Zr3As2 (space group Pnma) (r2SCAN structure, axes b < c < a) was studied in PBEsol + Boltzmann transport with a constant mean free path (remark: the same calculation in r2SCAN missed its lab check; a component's sign depends on the scattering that is assumed), where its normal Hall coefficient at 295 K (low field along a, negative for n-type conduction) equals -0.461 ×10⁻¹⁰ m³/C, its low-field ordinary Hall constant at 295 K for a field applied along the b direction (positive if hole-like) equals -14.7 ×10⁻¹⁰ m³/C, its low-field ordinary Hall coeff. (295 K, B ∥ c, n-type negative) equals 5.42 ×10⁻¹⁰ m³/C and its 295 K ordinary Hall coeff. (low field, avg. over directions, − for electrons, + for holes) equals -3.25 ×10⁻¹⁰ m³/C.
Within RPBE ΔSCF on r2SCAN+rVV10 geometries, a Si atom (bonded to N and 3 C) of intact adsorbed SiMe3(NEt2) on clean Mo(110) (coverage 0.89 per nm²) (remark: not checked against measurements; the hole is probably overscreened in this small cell) is found to have a core-level Si 2p3/2 binding-energy shift (relative to Si bonded to N and 3 C in gaseous SiMe3(NEt2), after adding the adsorbate-free surface's work function) of 0.08 eV.
perovskite-structured SrTiO3 ((001) film clamped to the lattice of SrMoO3, space group Ima2, pseudocubic axes a ≤ b) was studied in LDA (remark: the same calculation in PBEsol on the r2SCAN+rVV10 structure missed its lab check), where its high-frequency dielectric constant along a equals 5.91, its electronic dielectric constant ε∞ along b equals 5.91 and its ε^∞_cc equals 6.21.
A C atom (bonded to 3 H and C) of intact adsorbed SiMe3(OEt) on clean Ru(0001) (coverage 0.99 per nm²) was studied in RPBE ΔSCF on r2SCAN+rVV10 geometries (remark: not checked against measurements; at best metastable, as a reacted form is lower), where its core-level C 1s binding-energy shift (relative to C bonded to 3 H and C in gaseous SiMe3(OEt), after adding the adsorbate-free surface's work function) equals -0.86 eV.
the aqueous-phase complex formation equilibrium [Fe(H2O)6]³⁺ + CHN4⁻ ⇄ [Fe(CH2N4)(OH)(H2O)4]²⁺ + H2O (ligand, in any protonation state: tetrazolate) was studied in r2SCAN-D4/SMD//B3LYP-D4 with 12 explicit outer waters (remark: the same calculation in ωB97M-V/SMD missed its lab check; the method's mean absolute error on like measurements is 1.9 log units), where its log10 of the stability constant at 25 °C equals 2.9.
gaseous RuH(SiH3)(chd)(CO)2 (chd: 1,3-cyclohexadiene) was studied in ωB97X-D3(BJ), where its electric dipole magnitude equals 2.84 D.
The band of the rock of CH3 bonded to Si (mixed with the antisymmetric Si-C stretch of CH3 bonded to Si; the 3rd highest in wavenumber of 3 such; 2 modes per cell) at the reacting site after the step O-H* + SiMe3(NMe2) → O-SiMe3* + HNMe2 on hydroxylated monoclinic ZrO2(-111) slab carrying 4.5 bridging OH groups per square nanometer (1.3 nm² cell) was studied in r2SCAN+rVV10 (remark: such values missed their lab check in r2SCAN+rVV10; the product may have lower forms), where its harmonic band position averaged over modes with intensities as weights equals 680 cm^-1 and its harmonic frequency with H replaced by D equals 530 cm^-1.
w-AlN:La with La at 33.3% of cation sites ((0001) film at -3% biaxial strain, one quasi-random Al32La16N48 cell, single domain) was studied in LDA (remark: the same calculation in r2SCAN+rVV10 missed its lab check; functionals disagree widely), where its piezoelectric charge constant d33,f of a clamped film, perpendicular to the film plane equals 2.65 pm/V.